Within ωB97X-D3(BJ), the product complex for the gas-phase ligand-exchange reaction MoO2Br2 + Al(CH3)3 → MoO2(CH3)Br + Al(CH3)2Br (multiplicity = 1) is found to have a molybdenum–bromine distance for the bond that the reaction cleaves of 2.84 Å, a Mayer bond order of the Mo–Br bond broken in the reaction of 0.52, an aluminum–carbon distance for the bond that the reaction cleaves of 4.09 Å, a Mayer bond order of the Al–C bond broken in the reaction of 0.00, a r(Mo–C) for the bond made in the reaction of 2.09 Å and a MBO of the Mo–C bond that forms in the reaction of 1.14.